Calculated properties

Task: estimate the GGA-PBEsol result for trigonal ordered Sn₀.₁₂₅Si₀.₈₇₅C (No. 156).
Answer: heat of formation -0.1 eV per atom

Task: estimate the r²SCAN result for tetragonal MnFe₂Ni₉ (No. 123) (remark: doubtful: it includes the strain energy of another functional's geometry).
Answer: heat of formation -0.2 eV per atom